First-principles data

According to r2SCAN+SOC, the (001) facet of Y$_2$Ge$_3$ (space group Immm) (t$_{film}$ = 12.5 Å) has a surface energy of 1.83 J/m2.
At the DFT-PBEsol level, a neutral Al-on-Ru antisite in MoRu4Al3 (space group P4/mmm) (32-atom cell) (remark: doubtful: the average over energy may be far from the value at the Fermi level itself, and can even change the other way) shows a density of states within about 0.4 eV of the Fermi level of 0.361 states/eV per atom.
According to hybrid DFT (HSE06), $\mathrm{Si_{Ga}}$ (next to 4 Sb) in ordered In$_{0.5}$Ga$_{0.5}$P$_{0.25}$Sb$_{0.75}$ (space group Amm2) (1 of 8 replaced) has a substitution energy of 1.13 eV.
According to mBEEF, VMnGa (space group I4mm) has a density of states within about 0.4 eV of the Fermi level of 0.757 states/eV per atom.
According to hybrid DFT (HSE06), Fe$_{12}$CoNi$_3$ (space group Pm$\bar{3}$m) has a density of states within about 0.4 eV of the Fermi level of 0.155 states/eV per atom, a spin polarisation near the Fermi level of 49.86 % and a largest spin moment on one atom of 3.199 μB.
According to DFT-PBEsol, WPd$_{12}$ (space group Im$\bar{3}$) (remark: without LO-TO splitting) has a highest zone-center phonon frequency of 234 cm-1.
According to DFT-PBEsol, the (100) facet of TiSiSb (space group P4/nmm) (t$_{film}$ = 5.4 Å) has a surface energy of 1.71 J/m2.
According to r2SCAN+rVV10, MnNi$_4$Ge$_6$ (space group I$\bar{4}$2m) (remark: doubtful: it includes the strain energy of another functional's geometry) has a formation energy of -0.10 eV/atom.
At the r2SCAN+D3(BJ) level, an atomically thin sheet of CuGeO$_3$ (space group C2/m) (1-layer-thick film) (remark: not the ground state) shows a cleavage energy of 0.45 J/m2.
At the MACE-MPA-0 (machine-learned potential) level, a neutral Ru vacancy in Ta2RuAl3 (space group P63/mmc) (36-atom cell, from the pure elements) shows a formation energy of 2.11 eV.
According to hybrid DFT (HSE06), the (100) facet of Sr$_2$CdSb$_2$ (space group Cmc2$_1$) (t$_{film}$ = 7.1 Å) has an electron affinity of 3.32 eV.
According to HISS, the (100) facet of ordered Ga$_{0.8}$Al$_{0.2}$Sb (space group I$\bar{4}$m2) (t$_{film}$ = 8.7 Å) has an ionization energy of 5.21 eV.
According to optPBE-vdW, $\mathrm{In_{Cd}}$ (next to 1 S, 2 Se and 1 Te) in ordered CdS$_{0.2}$Se$_{0.2}$Te$_{0.6}$ (space group P1) (1 of 15 replaced) has a calculated gap between filled and empty levels of 0.000 eV.
At the DFT (LDA) level, the (101) surface of NbGa (space group I41/amd) (10.7 Å film) shows a work function of 4.00 eV.
According to DFT (LDA), the (10$\bar{1}$0) facet of Ti$_2$Ni$_3$Cu$_3$ (space group R32) (t$_{film}$ = 9.8 Å) has a density of states within about 0.2 eV of the Fermi level of 0.669 states/eV per atom.
At the vdW-DF-cx level, the (11$\bar{2}$0) facet of V$_6$Mo (space group R$\bar{3}$) (t$_{film}$ = 11.1 Å) shows a density of states within about 0.2 eV of the Fermi level of 1.515 states/eV per atom.